Calculated properties

Task: estimate the DFT (r2SCAN) result for Mn5S4Se (Cm, no. 8) (remark: not the ground state).
Answer: ⟨d⟩ from the Mn site to its 4 NNs 2.469 angstrom